First-principles data

When BaAc₂GeSe₂ (space group Pmma) is calculated with r2SCAN+rVV10, the mean atomic volume is 34.0 Å^3/atom.
We ran HSE06 on Sr2CaO3 (space group Fddd) and found that its computed smallest valence-to-conduction band separation at the same k-point is 4.89 eV and its computed SOC-corrected band gap is 4.87 eV.
When Sc₂GeSe₄ (space group Fd3̄m) is calculated with HSE06, the computed Eg is 1.26 eV.
We ran the study of doping limits (r2SCAN, against HSE06's band edges) on GaAl₃N₄ (space group Cm) and found that its n-type doping limit below the CBM is -0.04 eV and its p-type doping limit relative to the valence band maximum is 0.40 eV.
When Ba₂La₃Al₂O₉ (space group I4/mmm) is calculated with r2SCAN, the theoretical density is 6.54 g/cc, the signed distance to the hull of all other phases (positive above) is 65 meV/atom, the cohesive energy Ec is 6.36 eV/atom and the N(EF) is 0.17 per eV per atom.
When Ce6Cu2ZrO16 (space group Fddd) is calculated with r2SCAN+U, the heat of formation is -3.26 eV/atom.
When LaMo₆Te₈ (space group R3̄) is calculated with r2SCAN, the modulus of rigidity is 25 GPa and the tensile modulus is 66 GPa.
When Se₈S (space group P3₁21) is calculated with r2SCAN, the bulk modulus B is 13 GPa.
When Mn₄CoSb₂ (space group I4/mcm) is calculated with r2SCAN, the mean atomic volume is 17.8 Å^3/atom.
When Zr3Sn7O20 (space group P2/m) is calculated with HSE06, the mean atomic volume is 12.3 Å^3/atom.
When FeIn₂CrO₆ (space group R3) is calculated with HSE06, the computed Eg is 3.23 eV.
When GdBi₂₂Cu₈ScO₄₈ (space group C2) is calculated with r2SCAN+U (remark: the magnetic order is undecided), the magnetic moment is 0.09 μB/atom.